Simulation summary

We ran HSE06 on Se(O) in rock-salt ZnO (1 in 27) and found that its substitutional energy is 4.24 eV.
We ran r2SCAN on Zn substituting for Ag (3-fold site) in Ca2RuAg3O6 (space group C2/m) (1 in 9) (remark: not the ground state) and found that its substitutional energy is -1.25 eV.
We ran HSE06 on Zn(Al) (site 1 of 2) in Ga3AlN3As (space group Cm, #8) (1 in 4) (remark: doubtful: it includes the strain energy of another functional's geometry) and found that its substitutional energy is 1.78 eV.
We ran PET-OMAD-S (machine-learned potential) on Au(Ge) in Ti5Ge3 (space group P63/mcm, #193) (1 in 12) and found that its substitutional energy is 1.41 eV.
When Si substituting for Sn in L12 Pd3Sn (space group Pm-3m) (1 in 8) is calculated with HSE06 (remark: doubtful: it includes the strain energy of another functional's geometry), the substitutional energy is 0.82 eV.
When substitutional vanadium on the Ga site in SC16 GaAs (1 in 16) is calculated with r2SCAN, the substitutional energy is 0.52 eV.
We ran r2SCAN on Hf(Sc) in ScCuIn (space group P63/mmc, #194) (1 in 12) and found that its substitutional energy is 0.66 eV.
When Sn(Bi) in Sc4BiSe2 (space group P21/m, #11) (1 in 4) is calculated with optB88-vdW (remark: doubtful: it includes the strain energy of another functional's geometry), the substitutional energy is -0.01 eV.
We ran PBEsol on P(S) in MoCS (space group Cmc21, #36) (1 in 12) and found that its substitutional energy is -0.39 eV.
We ran PBEsol on Al(Zn) in Cu2ZnSnO4 (space group C2/m, #12) (1 in 4) and found that its substitutional energy is -2.92 eV.
When Mg(Ag) in Ba5Ag (space group P4/mmm, #123) (1 in 4) is calculated with PBEsol, the substitutional energy is 0.44 eV.
When In(Sn) in Mg9GaSn2 (space group P4/mmm, #123) (1 in 8) is calculated with PBEsol, the substitutional energy is 0.30 eV.
When Al(Sn) in PbSnS2 (space group R-3m, #166) (1 in 7) is calculated with PBEsol, the substitutional energy is -0.32 eV.
When Sb(As) in In3P2As (space group Pmm2, #25) (1 in 4) is calculated with PBEsol, the substitutional energy is 0.48 eV.
We ran MACE-MPA-0 (machine-learned potential) on Nb(Al) (next to 1 N) in Al6C3N2 (space group R-3m, #166) (1 in 24) and found that its substitutional energy is 1.66 eV.
When Ca substituting for Mo in BaMoO4 (space group C2/c) (1 in 4) is calculated with HSE06 (remark: doubtful: it includes the strain energy of another functional's geometry), the substitutional energy is 8.32 eV.
When Co substituting for Ru in RuI3 (space group P63/mcm) (1 in 6) is calculated with r²SCAN+rVV10 (remark: doubtful: the cells may be in different spin or electronic states, so their differences needn't come from the stated change), the substitutional energy is -0.24 eV.
When Ge(Au) in A15 Nb3Au (1 in 8) is calculated with r2SCAN, the substitutional energy is -1.04 eV.
When Pb(In) (site 1 of 3) in In3Ga3As2Sb4 (space group P3m1, #156) (1 in 9) is calculated with PBEsol (remark: doubtful), the substitutional energy is 0.85 eV.
When S(C) in rhombohedral graphite (C) (1 in 50) is calculated with HSE06 (remark: doubtful: it includes the strain energy of another functional's geometry), the substitutional energy is 4.01 eV.
We ran LDA on Sb substituting for Te (site 3 of 4) in MgCd5Se2Te4 (space group P3m1) (1 in 12) (remark: doubtful: it includes the strain energy of another functional's geometry) and found that its substitutional energy is 2.05 eV.
We ran LDA on Se substituting for B in AlB2-type ScB2 (space group P6/mmm) (1 in 16) (remark: doubtful: it includes the strain energy of another functional's geometry) and found that its substitutional energy is 1.54 eV.
We ran PBEsol on Pb(In) (16-fold site) in In6Al7 (space group R-3m, #166) (1 in 24) and found that its substitutional energy is 0.09 eV.
We ran r²SCAN+rVV10 on Sn(Hf) in HfZr2S6 (space group R-3, #148) (1 in 4) and found that its substitutional energy is 4.43 eV.
We ran PBEsol on Ba(Lu) (site 2 of 3) in YLuO3 (space group Cm, #8) (1 in 6) and found that its substitutional energy is 4.91 eV.
We ran PET-OMat-S (machine-learned potential) on Cd(Ag) in LaY4Ag (space group P4/mmm, #123) (1 in 4) and found that its substitutional energy is 0.00 eV.
We ran HSE06 on Li(Mg) in BaMg2Si2 (space group I4/mmm, #139) (1 in 10) and found that its substitutional energy is -0.01 eV.
We ran PBEsol on O(C) in Zr3AlC2 MAX phase (1 in 12) and found that its substitutional energy is -3.74 eV.
We ran HSE06 on Ag substituting for Pb in PtPb2 (space group I4/mcm) (1 in 16) (remark: doubtful: it includes the strain energy of another functional's geometry) and found that its substitutional energy is 0.23 eV.
We ran PBEsol on Lu(Nb) in NbTe4 (space group C2/c, #15) (1 in 6) and found that its substitutional energy is -1.44 eV.
When Pt(Ir) (site 2 of 2) in TaIr (space group Pmma, #51) (1 in 12) is calculated with r²SCAN+rVV10, the substitutional energy is -0.18 eV.
When Ge(Si) in LiNi2Si (space group Fm-3m, #225) (1 in 8) is calculated with HSE06, the substitutional energy is 0.53 eV.